Computed values

Formula & Space group & Theory & Remark & Mixing enthalpy with respect to C2/m TiTa$_{4}$Mo and C2/m HfTa$_{4}$Mo [meV per atom] \\
\hline
HfTiTa8Mo2 & P-1 & rev-vdW-DF2 & doubtful: it includes the strain energy of another functional's geometry & 5.106 \\